When Mn solute at the Σ13 (510)/[001] symmetrical tilt grain boundary of bcc Mo (substituting for Mo 3.0 Å from the boundary plane, one solute atom per 0.76 nm²) is calculated with r2SCAN (remark: this method missed its lab check), the energy change on moving the solute from a substitutional site in bulk Mo to the segregation site is -0.04 eV.